Simulation summary

[r²SCAN+rVV10] Ag adatom on Au(111): d_min(adatom–Au) at the lowest-energy adsorption site = 2.71 Å, perpendicular height over the clean surface's highest atom, in the most favorable site = 2.05 Å, Bader charge at the preferred adsorption site = 0.26 e, adatom local spin magnetic moment, magnitude, by Hirshfeld analysis at the energetically most favourable site = 0.00 μ_B, energy of the hcp hollow relative to the fcc hollow = 0.015 eV